Computed values

HSE06 gives an O vacancy in amorphous In-Ga-Zn oxide (In:Ga:Zn = 2:1:3) (remark: a learned potential made the glass; not checked against measurements) a standard deviation over samples of the long-range migration barrier from the deepest site, charge +2 of 0.26 eV.
HISS gives interstitial H in amorphous In-Ga oxide (In:Ga = 2:1) (remark: a learned potential made the glass; the activation energy is too high, to judge by measurements) a standard deviation over samples of the long-range migration barrier from the deepest site, charge +1 of 0.17 eV.